First-principles data

SiH$_4$(ads) → SiH$_3$(ads) + H(ads) on Mo(110) at a Si precoverage of 10.7 nm⁻², slab cell with a surface area of 1.12 nm²
functional: harmonic transition-state theory on r2SCAN+rVV10//rev-vdW-DF2
remark: the same calculation in rev-vdW-DF2 missed its lab check on clean surfaces' barriers
log10 of the forward rate constant in s⁻¹ at 200 °C: 9.6
log10 of the forward rate constant in s⁻¹ at 300 °C: 9.9
log10 of the forward rate constant in s⁻¹ at 400 °C: 10.1
lg(k$_{rev}$/s⁻¹) at 300 °C, site-normalised, unit coverages: 0.3
log10 of the reaction probability per incident gas molecule at 300 °C: -1.7

SiHOH_ads → SiOH_ads + H_ads on silicon-terminated Mo$_5$Si$_3$(110)
functional: harmonic transition-state theory on r2SCAN+rVV10//rev-vdW-DF2
remark: the same calculation in rev-vdW-DF2 missed its lab check on barriers; the barrier may be too low, as DFT didn't follow the whole path
log10 of the forward rate constant in s⁻¹ at 200 °C: 9.1
log10 of the forward rate constant in s⁻¹ at 300 °C: 9.7
log10 of the forward rate constant in s⁻¹ at 400 °C: 10.2
lg(k$_{rev}$/s⁻¹) at 300 °C, site-normalised, unit coverages: 6.6

reaction Ru(CH$_2$CHCHCH$_2$)* + O* → Ru(CH$_2$CHCCH$_2$)* + OH* on the Ru(10$\bar{1}$5) surface
functional: harmonic transition-state theory on r2SCAN+rVV10//rev-vdW-DF2
remark: the same calculation in rev-vdW-DF2 missed its lab check on barriers
log10 of the forward rate coefficient in s⁻¹ per surface site at 200 °C, for unit coverages of the reactants: -8.8
log10 of the forward rate coefficient in s⁻¹ per surface site at 300 °C, for unit coverages of the reactants: -5.0
log10 of the forward rate coefficient in s⁻¹ per surface site at 400 °C, for unit coverages of the reactants: -2.3
lg(k$_{rev}$/s⁻¹) at 300 °C, site-normalised, unit coverages: -0.8

the reaction Mo(NH)I3* → MoI3* + NH* on Mo/N-terminated β-Mo2N(001)
functional: harmonic transition-state theory on optB88-vdW//rev-vdW-DF2
remark: the same calculation in rev-vdW-DF2 missed its lab check on barriers; the program warned about an electronic state; only an estimate, as no saddle converged
log10 of the forward rate constant in s⁻¹ at 200 °C: 2.8
log10 of the forward rate constant in s⁻¹ at 300 °C: 4.6
log10 of the forward rate constant in s⁻¹ at 400 °C: 5.9

isomerization of the cyclic adsorbate cyclo[C(C)CCHCHCH]* to ring-opened CCHCHCHCC* on Ir(111)
functional: harmonic transition-state theory on rev-vdW-DF2
remark: this method missed its lab check on barriers
log10 of the forward rate constant in s⁻¹ at 200 °C: 4.1
log10 of the forward rate constant in s⁻¹ at 300 °C: 5.8
log10 of the forward rate constant in s⁻¹ at 400 °C: 7.0
300 °C reverse rate constant, log10(k/s⁻¹): 2.8

Al(CH3)3* + TiI4* -> Al(CH3)3I* + TiI3* on Al-terminated Al3Ti (110)
functional: harmonic transition-state theory on r2SCAN+rVV10//rev-vdW-DF2
remark: the same calculation in rev-vdW-DF2 missed its lab check on barriers; may include the slab's own magnetism; close to its periodic image, so may depend on the cell's size; the path may rise further; a much lower path may exist; only an estimate, as no saddle converged
log10 of the forward rate coefficient in s⁻¹ per surface site at 200 °C, for unit coverages of the reactants: -7.5
log10 of the forward rate coefficient in s⁻¹ per surface site at 300 °C, for unit coverages of the reactants: -4.0
log10 of the forward rate coefficient in s⁻¹ per surface site at 400 °C, for unit coverages of the reactants: -1.5

elementary step SiH$_4$(ads) + Cl(ads) → SiH$_3$(ads) + HCl(ads) on the Si-terminated (111) surface of NiSi$_2$
functional: harmonic transition-state theory on rev-vdW-DF2
remark: this method missed its lab check on barriers; only an estimate, as no saddle converged
log10 of the forward rate coefficient in s⁻¹ per surface site at 200 °C, for unit coverages of the reactants: -1.6
log10 of the forward rate coefficient in s⁻¹ per surface site at 300 °C, for unit coverages of the reactants: 0.7
log10 of the forward rate coefficient in s⁻¹ per surface site at 400 °C, for unit coverages of the reactants: 2.2
lg(k$_{rev}$/s⁻¹) at 300 °C, site-normalised, unit coverages: 6.0

reaction AlH3(N(CH3)3)* → AlH2(N(CH3)3)* + H* on Al-terminated θ-CuAl2(001) precovered with 2.2 dmap per nm², 1.83 nm² cell, dmap: 1-dimethylamino-2-propoxide
functional: harmonic transition-state theory on r2SCAN+rVV10//rev-vdW-DF2
remark: the same calculation in rev-vdW-DF2 missed its lab check on clean surfaces' barriers; the surface itself rearranges; the saddle has no imaginary mode on a rigid slab; may be too fast, as any rise to the separated fragments isn't counted
log10 of the forward rate constant in s⁻¹ at 200 °C: 6.3
log10 of the forward rate constant in s⁻¹ at 300 °C: 7.5
log10 of the forward rate constant in s⁻¹ at 400 °C: 8.3

the reaction Pt(cyclo[CH2CH2CHCHCH2CHCHCH])(CH3)2* → Pt(CH3)2* + cyclo[CH2CH2CHCHCH2CHCHCH]* on Si-terminated PtSi(011) (axes b < a < c)
functional: harmonic transition-state theory on r2SCAN+rVV10//rev-vdW-DF2
remark: the same calculation in rev-vdW-DF2 missed its lab check on barriers; the saddle is mainly another motion than the bond's breaking
log10 of the forward rate constant in s⁻¹ at 200 °C: 1.7
log10 of the forward rate constant in s⁻¹ at 300 °C: 3.7
log10 of the forward rate constant in s⁻¹ at 400 °C: 5.2

surface dissociation step NH$_2$* + * → NH* + H* on Co/Si-terminated CoSi$_2$(110)
functional: harmonic transition-state theory on RPBE//rev-vdW-DF2
log10 of the forward rate constant in s⁻¹ at 200 °C: 1.9
log10 of the forward rate constant in s⁻¹ at 300 °C: 3.9
log10 of the forward rate constant in s⁻¹ at 400 °C: 5.2
lg(k$_{rev}$/s⁻¹) at 300 °C, site-normalised, unit coverages: 4.2

the reaction SiH3SiH2* → SiH3* + SiH2* on Si-terminated NbSi2(10-12)
functional: harmonic transition-state theory on rev-vdW-DF2
remark: this method missed its lab check on barriers; the surface itself rearranges; the barrier may be far too high, as the path may not begin at the reactant's lowest pose
log10 of the forward rate constant in s⁻¹ at 200 °C: 4.1
log10 of the forward rate constant in s⁻¹ at 300 °C: 5.8
log10 of the forward rate constant in s⁻¹ at 400 °C: 6.9
lg(k$_{rev}$/s⁻¹) at 300 °C, site-normalised, unit coverages: 2.9

the reaction SiH2Cl2* → SiH2Cl* + Cl* on Rh(211)
functional: harmonic transition-state theory on r2SCAN+rVV10//rev-vdW-DF2
remark: the same calculation in rev-vdW-DF2 missed its lab check on barriers; it probably has a faster way to split; the saddle is mainly another motion than the bond's breaking; the slab's lower magnetic state isn't used; further bonds break past the saddle
log10 of the forward rate constant in s⁻¹ at 200 °C: 12.4
log10 of the forward rate constant in s⁻¹ at 300 °C: 12.4
log10 of the forward rate constant in s⁻¹ at 400 °C: 12.4
log10 of the reaction probability per incident gas molecule at 300 °C: 0.0